Calculated properties

compound, symmetry, experiment, theory, energy of formation [eV per atom]
scheelite-type PbMoO₄, -, "formation enthalpy = -1051.9 kJ/mol (wulfenite, 298.15 K)", "HSE06, corrected for spin-orbit coupling", -1.72
rock-salt EuSe, Fm-3m, formation enthalpy = -392.5 kJ/mol, r²SCAN0, -2.44